Calculated properties

With MACE-MPA-0 (machine-learned potential), we obtain for Mn2N (No. 162) (remark: without LO-TO splitting) a highest optical phonon frequency at Γ of 477 cm^-1. With DFT-PBEsol, we obtain for Sc3BiO (Pm-3m) (remark: without LO-TO splitting) a highest optical phonon frequency at Γ of 409 cm^-1. Calculations on Y2ScInN4 (No. 25) with PET-OMat-S (machine-learned potential) (remark: without LO-TO splitting) yield a highest optical phonon frequency at Γ of 538 cm^-1. Calculations on VSnO2 (No. 166) with MACE-MPA-0 (machine-learned potential) (remark: without LO-TO splitting) yield a highest optical phonon frequency at Γ of 421 cm^-1. Calculations on GeSc2Se2Te2 (No. 166) with PET-OMAD-S (machine-learned potential) (remark: without LO-TO splitting) yield a highest optical phonon frequency at Γ of 273 cm^-1. With PET-OMat-S (machine-learned potential), we obtain for Ni2AuAgPb4 (No. 10) (remark: without LO-TO splitting) a highest optical phonon frequency at Γ of 194 cm^-1. With DFT-PBEsol, we obtain for Pd2NiGa (No. 123) (remark: without LO-TO splitting) a highest optical phonon frequency at Γ of 237 cm^-1. Calculations on C5H4N2O3S2 (No. 2) (under 1.5 GPa) with rVV10 (remark: without LO-TO splitting) yield a highest optical phonon frequency at Γ of 3408 cm^-1. Calculations on Sn3Pb3STe5 (No. 8) with PET-OMAD-S (machine-learned potential) (remark: without LO-TO splitting) yield a highest optical phonon frequency at Γ of 162 cm^-1. With SevenNet-l3i5 (machine-learned potential), we obtain for AgZn5Ga4 (No. 166) (remark: without LO-TO splitting) a highest optical phonon frequency at Γ of 168 cm^-1. Calculations on Co4Mn3Fe (No. 229) with DFT-r2SCAN (remark: without LO-TO splitting) yield a highest optical phonon frequency at Γ of 321 cm^-1. With PET-OMat-S (machine-learned potential), we obtain for Mg2ZrAg (No. 139) (remark: without LO-TO splitting) a highest optical phonon frequency at Γ of 269 cm^-1.